Simulation summary

Calculations on Sr2MnOS3 in No. 1 with r2SCAN yield a volume of 22.9 Å³/atom.
Calculations on MgFe4O7 in C2/c with HSE06 yield a volume of 12.8 Å³/atom.
Calculations on PtWO4 in No. 11 (without spin polarization) with B3LYP yield a volume of 26.2 Å³/atom.
With HSE06, we obtain for Y2CoVN4 in C2/m a volume of 11.7 Å³/atom.